First-principles data

We ran r²SCAN+rVV10 on the rhombohedral ZnCdTeSe(11-20) surface in R3m (outermost layer ZnCdTeSe, subsurface ZnCdTeSe) and found that its tensile surface stress τ averaged over in-plane directions is 0.3 N/m.